DFT results

Crystal  System  Functional  Remark  Result
4H-SiC (P63mc) with P on 0.781% of the Si sites (3.8×10²⁰ cm⁻³)  periodic array of neutral dopants, site beside 4 C (quasi-cubic), at the undoped r2SCAN lattice, site symmetry 3m, no spin-orbit coupling  DFT (r2SCAN)  the same calculation in HSE06 missed its lab check; another form is close in energy, and other methods may prefer it  optical effective mass of the undoped host in the rigid-band approximation at the same electron concentration 0.407 m_e; unscreened plasma frequency ħω_p (rigid-band model of the undoped host, same electron density) 1.13 eV
reaction in water in which HO2⁻ retains its O–O bond while cleaving the Si–O bond of a Si(OSiH3)(OH)2-OSiH3 cluster used to model SiO2  3 further explicit waters, etchant at 1 mol/L, associative path  ωB97M-V/SMD//B3LYP-D4  this method missed its lab check  contribution of the gas-phase electronic energy to Δ‡G at T = 25 °C 40.6 kJ/mol; continuum solvation contribution to the Gibbs energy of activation at 25 °C 17.3 kJ/mol; zero-point component ΔE_ZPE of the Gibbs activation energy at 25 °C 0.6 kJ/mol; thermal enthalpy term ΔH‡_therm of the Gibbs energy of activation at 25 °C -4.8 kJ/mol; entropic component of the activation free energy (−TΔS, 25 °C) 12.3 kJ/mol